We ran PET-OMat-S (machine-learned potential) on CNTaW in P-6 and found that its E_f is -0.4 eV per atom.
We ran r2SCAN meta-GGA on HfLiNiO4 in Cmcm and found that its net spin moment is 0.1 μB per atom.
We ran DFT-LDA on CuGaO2 in Cmmm (initial structure: Cmmm, form 1) (remark: doubtful) and found that its N(E) within ~0.2 eV of E_F is 0.265 states/eV per atom.
We ran DFT (PBEsol) on N4Sn2Zr in R3m and found that its calculated band-gap energy is 1.0 eV.
When Se3W in P6/mmm is calculated with DFT (PBE), the atomic volume is 33 Å3/atom.
We ran PW91 on O6Si2Ti in C222 ((001) plane strained biaxially by +1%) and found that its E_strained − E_unstrained is 0.921 meV per atom and its direction-averaged in-plane stress σ_ip (positive for tension) is 1.107 GPa.
When Ga2N5Sc3 in C2/m (-2.25% biaxial strain in (001), no Poisson relaxation) is calculated with DFT (PBEsol), the average nearest-neighbor distance is 2.077 Å, the minimum distance from Ga to its nearest neighbors is 2.029 Å and the longest center-to-vertex distance in the Ga coordination polyhedron is 2.212 Å.
We ran PET-MAD-S 1.6 (machine-learned potential) on TiW in Cmmm (remark: without LO-TO splitting) and found that its maximum zone-center phonon frequency (no LO-TO splitting) is 226 1/cm.